compound; space group; case; functional; remark; surface energy [J/m2]
MnFeGe(001) surface; Pnma; 11.2-Å-thick slab; PET-OMat-S (machine-learned potential); -; 1.74
LaIrSn3(100) surface; I4mm; 4.8-Å-thick slab; GGA-PBEsol; -; 0.87
Ba5Sr2Au2(11-20) surface; P-3m1; 6.7-Å-thick slab; MACE-MPA-0 (machine-learned potential); -; 0.29
Cs2Al2P2S(010) surface; C2/m; 4.0-Å-thick slab; WC; doubtful: it includes the strain energy of another functional's geometry; 0.42
Nb4Au(001) surface; C2/m; 5.4-Å-thick slab; LDA; doubtful: it includes the strain energy of another functional's geometry; 2.48
HgPbO3(11-20) surface; R-3; 8.7-Å-thick slab; SCAN; doubtful: it includes the strain energy of another functional's geometry; 0.86
LiTaCoAl(110) surface; F-43m; 4.2-Å-thick slab; PET-OMat-S (machine-learned potential); -; 1.83
Ti3Nb3Ge2Si; P-62m; (10-10) surface, 5.9 Å film; r2SCAN+SOC; -; 2.40
Mn6Ge2P(10-10) surface; P-62m; 5.5-Å-thick slab; r2SCAN+rVV10; doubtful: it includes the strain energy of another functional's geometry; 1.96
TiW3(010) surface; Immm; 6.6-Å-thick slab; SevenNet-0 (machine-learned potential); -; 3.47
Pd3Sb2; Ibam; (010) surface, 10.9 Å film; LDA; doubtful: it includes the strain energy of another functional's geometry; 0.87
PtNi2Al3(10-10) surface; P-3m1; 3.6-Å-thick slab; r²SCAN; -; 2.01